{"compound": "KPuMo2O8", "space_group": "P-3m1", "method": "r2SCAN+U", "mean Bader basin volume V_Bader of K [Å³]": 20.1, "mean Bader basin volume V_Bader of Pu [Å³]": 19.5, "mean Bader basin volume V_Bader of Mo [Å³]": 11.3, "mean Bader basin volume V_Bader of O [Å³]": 19.6}
{"compound": "MoPdPt", "space_group": "Pmmn", "method": "r²SCAN", "mean Bader basin volume V_Bader of Mo [Å³]": 13.1, "mean Bader basin volume V_Bader of Pd [Å³]": 15.2, "mean Bader basin volume V_Bader of Pt [Å³]": 16.6}
{"compound": "Zr8Fe2Ni", "space_group": "C2/m", "method": "r²SCAN", "mean Bader basin volume V_Bader of Zr [Å³]": 18.4, "mean Bader basin volume V_Bader of Fe [Å³]": 22.1, "mean Bader basin volume V_Bader of Ni [Å³]": 23.6}
{"compound": "LiAg2CuCl4", "space_group": "Pmn2_1", "method": "r²SCAN", "mean Bader basin volume V_Bader of Li [Å³]": 3.6, "mean Bader basin volume V_Bader of Ag [Å³]": 23.6, "mean Bader basin volume V_Bader of Cu [Å³]": 14.9, "mean Bader basin volume V_Bader of Cl [Å³]": 29.3}
{"compound": "Pa3Sb4", "space_group": "I-43d", "method": "r2SCAN+rVV10", "mean Bader basin volume V_Bader of Pa [Å³]": 23.1, "mean Bader basin volume V_Bader of Sb [Å³]": 30.7}
{"compound": "Y3Sc3RuTe2", "space_group": "P-62m", "method": "r²SCAN", "mean Bader basin volume V_Bader of Y [Å³]": 19.0, "mean Bader basin volume V_Bader of Sc [Å³]": 14.8, "mean Bader basin volume V_Bader of Ru [Å³]": 42.0, "mean Bader basin volume V_Bader of Te [Å³]": 38.9}
{"compound": "Pd6AgBi2", "space_group": "C2/m", "method": "r²SCAN", "mean Bader basin volume V_Bader of Pd [Å³]": 16.9, "mean Bader basin volume V_Bader of Ag [Å³]": 16.4, "mean Bader basin volume V_Bader of Bi [Å³]": 19.4}
{"compound": "La2SnS5", "space_group": "Pbam", "method": "r²SCAN", "mean Bader basin volume V_Bader of La [Å³]": 20.1, "mean Bader basin volume V_Bader of Sn [Å³]": 15.2, "mean Bader basin volume V_Bader of S [Å³]": 25.3}
{"compound": "NiCo2O4", "space_group": "Imma", "method": "r2SCAN+U", "mean Bader basin volume V_Bader of Ni [Å³]": 10.4, "mean Bader basin volume V_Bader of Co [Å³]": 7.2, "mean Bader basin volume V_Bader of O [Å³]": 10.2}
{"compound": "Rb2LaUSe4", "space_group": "P2/m", "method": "r2SCAN+rVV10", "mean Bader basin volume V_Bader of Rb [Å³]": 28.9, "mean Bader basin volume V_Bader of La [Å³]": 22.4, "mean Bader basin volume V_Bader of U [Å³]": 23.3, "mean Bader basin volume V_Bader of Se [Å³]": 39.9}
{"compound": "ScNb3Sn2C2", "space_group": "P3m1", "method": "r²SCAN", "mean Bader basin volume V_Bader of Sc [Å³]": 10.6, "mean Bader basin volume V_Bader of Nb [Å³]": 14.0, "mean Bader basin volume V_Bader of Sn [Å³]": 25.8, "mean Bader basin volume V_Bader of C [Å³]": 12.9}
{"compound": "Li4CdAl3", "space_group": "P-4m2", "method": "r²SCAN", "mean Bader basin volume V_Bader of Li [Å³]": 3.7, "mean Bader basin volume V_Bader of Cd [Å³]": 33.9, "mean Bader basin volume V_Bader of Al [Å³]": 27.3}
{"compound": "ordered TlMg0.5Hg0.5Cl3", "space_group": "P2_1/c", "method": "r2SCAN+rVV10", "mean Bader basin volume V_Bader of Tl [Å³]": 30.2, "mean Bader basin volume V_Bader of Mg [Å³]": 5.5, "mean Bader basin volume V_Bader of Hg [Å³]": 19.0, "mean Bader basin volume V_Bader of Cl [Å³]": 28.7}
{"compound": "RbPt4O8", "space_group": "R-3m", "method": "r²SCAN", "mean Bader basin volume V_Bader of Rb [Å³]": 27.1, "mean Bader basin volume V_Bader of Pt [Å³]": 14.4, "mean Bader basin volume V_Bader of O [Å³]": 13.1}
{"compound": "KIrP", "space_group": "P4/nmm", "method": "r2SCAN+rVV10", "mean Bader basin volume V_Bader of K [Å³]": 33.3, "mean Bader basin volume V_Bader of Ir [Å³]": 19.0, "mean Bader basin volume V_Bader of P [Å³]": 24.4}
{"compound": "NbHPo2", "space_group": "R3m", "method": "r2SCAN+rVV10", "mean Bader basin volume V_Bader of Nb [Å³]": 14.4, "mean Bader basin volume V_Bader of H [Å³]": 5.7, "mean Bader basin volume V_Bader of Po [Å³]": 34.0}
{"compound": "PtAu", "space_group": "Cmmm", "method": "r²SCAN", "mean Bader basin volume V_Bader of Pt [Å³]": 16.7, "mean Bader basin volume V_Bader of Au [Å³]": 16.3}
{"compound": "U2Ni3PtSi4", "space_group": "P-4m2", "method": "r²SCAN", "mean Bader basin volume V_Bader of U [Å³]": 19.4, "mean Bader basin volume V_Bader of Ni [Å³]": 13.6, "mean Bader basin volume V_Bader of Pt [Å³]": 21.3, "mean Bader basin volume V_Bader of Si [Å³]": 13.4}
{"compound": "V6O7F5", "space_group": "P1", "method": "r2SCAN+U", "mean Bader basin volume V_Bader of V [Å³]": 7.8, "mean Bader basin volume V_Bader of O [Å³]": 12.6, "mean Bader basin volume V_Bader of F [Å³]": 11.5}
{"compound": "W5Rh6Pt", "space_group": "Immm", "method": "r²SCAN", "mean Bader basin volume V_Bader of W [Å³]": 13.7, "mean Bader basin volume V_Bader of Rh [Å³]": 14.9, "mean Bader basin volume V_Bader of Pt [Å³]": 16.9}
{"compound": "Ni12CuSb3", "space_group": "P4/mmm", "method": "r²SCAN", "mean Bader basin volume V_Bader of Ni [Å³]": 11.2, "mean Bader basin volume V_Bader of Cu [Å³]": 10.7, "mean Bader basin volume V_Bader of Sb [Å³]": 16.1}
{"compound": "NH4VO(PO4)·H2O", "space_group": "P2_1", "method": "r2SCAN+U+rVV10", "mean Bader basin volume V_Bader of N [Å³]": 15.5, "mean Bader basin volume V_Bader of H [Å³]": 2.2, "mean Bader basin volume V_Bader of V [Å³]": 7.5, "mean Bader basin volume V_Bader of P [Å³]": 2.8, "mean Bader basin volume V_Bader of O [Å³]": 15.9}
{"compound": "TiPd5Ag2", "space_group": "I4/mmm", "method": "r²SCAN", "mean Bader basin volume V_Bader of Ti [Å³]": 9.6, "mean Bader basin volume V_Bader of Pd [Å³]": 16.4, "mean Bader basin volume V_Bader of Ag [Å³]": 15.8}
{"compound": "Hf2V3Ga", "space_group": "R-3m", "method": "r²SCAN", "mean Bader basin volume V_Bader of Hf [Å³]": 17.0, "mean Bader basin volume V_Bader of V [Å³]": 15.7, "mean Bader basin volume V_Bader of Ga [Å³]": 19.7}
{"compound": "BaMgRhAl2", "space_group": "P4/mmm", "method": "r²SCAN", "mean Bader basin volume V_Bader of Ba [Å³]": 29.1, "mean Bader basin volume V_Bader of Mg [Å³]": 9.3, "mean Bader basin volume V_Bader of Rh [Å³]": 46.7, "mean Bader basin volume V_Bader of Al [Å³]": 16.4}
{"compound": "BaLu2Si3O10", "space_group": "P2_1/m", "method": "r²SCAN", "mean Bader basin volume V_Bader of Ba [Å³]": 24.7, "mean Bader basin volume V_Bader of Lu [Å³]": 12.2, "mean Bader basin volume V_Bader of Si [Å³]": 2.8, "mean Bader basin volume V_Bader of O [Å³]": 15.4}
{"compound": "VRu3P2", "space_group": "Pmc21", "method": "r²SCAN", "mean Bader basin volume V_Bader of V [Å³]": 9.8, "mean Bader basin volume V_Bader of Ru [Å³]": 14.4, "mean Bader basin volume V_Bader of P [Å³]": 12.9}
{"compound": "NiTeSe4", "space_group": "C2/m", "method": "r2SCAN+rVV10", "mean Bader basin volume V_Bader of Ni [Å³]": 10.8, "mean Bader basin volume V_Bader of Te [Å³]": 22.0, "mean Bader basin volume V_Bader of Se [Å³]": 25.9}
{"compound": "SrPd6Sn4", "space_group": "P-6m2", "method": "r²SCAN", "mean Bader basin volume V_Bader of Sr [Å³]": 18.8, "mean Bader basin volume V_Bader of Pd [Å³]": 19.8, "mean Bader basin volume V_Bader of Sn [Å³]": 19.6}
{"compound": "LiBaLaS3", "space_group": "Pnma", "method": "r²SCAN", "mean Bader basin volume V_Bader of Li [Å³]": 3.3, "mean Bader basin volume V_Bader of Ba [Å³]": 26.4, "mean Bader basin volume V_Bader of La [Å³]": 21.3, "mean Bader basin volume V_Bader of S [Å³]": 31.6}
{"compound": "TlNiInF6", "space_group": "P312", "method": "r2SCAN+U", "mean Bader basin volume V_Bader of Tl [Å³]": 32.0, "mean Bader basin volume V_Bader of Ni [Å³]": 8.9, "mean Bader basin volume V_Bader of In [Å³]": 11.5, "mean Bader basin volume V_Bader of F [Å³]": 16.0}
{"compound": "Ca3Pt4Ga7", "space_group": "C2/m", "method": "r²SCAN", "mean Bader basin volume V_Bader of Ca [Å³]": 13.0, "mean Bader basin volume V_Bader of Pt [Å³]": 26.2, "mean Bader basin volume V_Bader of Ga [Å³]": 16.5}